Calculated properties

crystal; space group; functional; result
Tl2TiBr2Cl4; C2/m, no. 12; r²SCAN+rVV10; mean atomic volume 26.9 Å³ per atom
K2BaPuO6; P21/c; DFT (r2SCAN); "mean Bader atomic volume of potassium 19.6 Å³; mean Bader atomic volume of barium 24.8 Å³; mean Bader atomic volume of plutonium 12.4 Å³; mean Bader atomic volume of oxygen 16.8 Å³"
RbLuCuTe3; Cmcm, no. 63; r²SCAN+rVV10; average interband ε₂ between 800 and 2500 nm 6.4
ZnMn3(P2O7)2; P21/c, no. 14; r²SCAN+U; stiffness matrix element C46 -6.0 GPa
InPO4; I41/amd, no. 141; DFT (r2SCAN); splitting of the top two valence bands 0.05 eV
Ca2FeRhO6; P-1; r²SCAN+U; "modulus of elasticity in shear 64.1 GPa; Young's modulus (Y) 171 GPa; transverse contraction ratio 0.33; ρ_calc 4.92 g cm⁻³; bulk modulus B 170 GPa; A^U 0.49"
NbRh2Au; Pmmn, no. 59; DFT (r2SCAN); "imaginary part of the dielectric constant due to interband transitions at 0.5 eV 51; imaginary part of the dielectric constant due to interband transitions at 0.75 eV 59; imaginary part of the dielectric constant due to interband transitions at 1 eV 46; imaginary part of the dielectric constant due to interband transitions at 1.25 eV 37; imaginary part of the dielectric constant due to interband transitions at 1.5 eV 34; imaginary part of the dielectric constant due to interband transitions at 2 eV 32"
Cs3Bi2Br6Cl3; P-3m1, no. 164; r²SCAN shifted to the HSE06 gap with spin–orbit coupling; "refractive index at 589 nm (E ⊥ c) 2.25; real part of the refractive index for E ∥ c at 589 nm 2.21"
Ca2Cu17; R-3m, no. 166; DFT (r2SCAN); "unscreened free-electron (Drude) plasma energy 5.37 eV; minimum unscreened plasma energy over polarizations 5.08 eV; lowest plasmon excitation energy 7.78 eV; plasmonic quality factor −ε1/ε2 at 633 nm 1.1; absorptance averaged over the solar spectrum in the opaque limit 24 %; visible light transmittance of a 10 nm film 37 %"
Mo2Rh3Zn; P4/mmm; DFT (r2SCAN); "450 nm reflectance 65 %; 550 nm reflectance 64 %; 633 nm reflectance 64 %; 650 nm reflectance 64 %"
C32H22CuN8O4S4; P1; r²SCAN+rVV10; local magnetic moment on Cu 0.40 μ_B
NaOsBr5; C2/c, no. 15; r²SCAN+rVV10; abs(m_spin) on Os (SOC) 1.09 μ_B